Calculated properties

| Formula | Space group | Case | Functional | Remark | E_form [eV/atom] | experiment |
|---|---|---|---|---|---|---|
| C10F8 | P21/c | - | vdW-DF3-opt2 | - | -0.8 | - |
| YZn2Sn2 | P4/nmm | - | DFT-r2SCAN | - | -0.2 | - |
| Mn3FeSn2F12 | C2 | - | DFT-PBEsol | - | -2.1 | - |
| intermetallic TiWCo4Ag2 | P-4m2 | - | DFT (LDA) | - | 0.1 | - |
| S4Te2Ti3 | P3m1 | - | r2SCAN+D3(BJ) | - | -1.3 | - |
| B2OTi3 | C2/m | - | DFT-PBEsol | - | -1.3 | - |
| copper germanium sulfide (Cu2GeS3) | Cm | Cm-type ordering | AM05 | doubtful: it includes the strain energy of another functional's geometry | -0.2 | Cu2GeS3 (Cc): formation enthalpy = -213.7 kJ/mol, or -0.3691 eV/atom (298 K, EMF) |
| titanium ruthenium platinum silicide TiRuPt2Si5 | P3m1 | - | r2SCAN-L | doubtful: it includes the strain energy of another functional's geometry | -0.4 | - |
| tantalum niobium vanadium carbide Ta2Nb2VC5 | R3m | - | DFT-r2SCAN | - | -0.7 | - |
| V6CSb | R-3 | - | DFT-HSE06 | - | -0.2 | - |
| magnesium zinc hafnium oxide MgZnHfO4 | Cm | - | DFT-PBEsol | - | -2.6 | - |
| UPd2Ga2 | I4/mmm | - | DFT-HSE06 | - | -0.8 | - |
| Pb4S3Se2Sn | I4/mmm | - | N12 | - | -0.4 | - |
| intermetallic FePtPdNi | P2/m | - | DFT-PBEsol | - | -0.1 | - |
| rubidium technetium fluoride Rb2TcF6 | P-3m1 | - | DFT-PBEsol | - | -2.4 | - |
| ZrSi | Cmmm | - | optB88-vdW | - | -0.5 | ZrSi (phase not stated): formation enthalpy = -155 kJ/mol, or -0.802 eV/atom (298 K) |